{"compound": "an As dangling bond (backed by two Ga and one Al) near the interface of Al2O3 on As-terminated GaAs(001)", "system": "1.0 Å into the GaAs from interface 2, the lower As-terminated (001) face of GaAs against Al2O3, total charge +1, reaction: among the atoms of As-H, a step that breaks As-H and forms As-H and As-As", "method": "DFT-HSE06", "remark": "one path at one site in one model; the atom ends bonded to another, not bare; not checked against measurements", "relative energy of the final state, referenced to the neutral passivated site and a GaAs VBM hole [eV]": -0.54}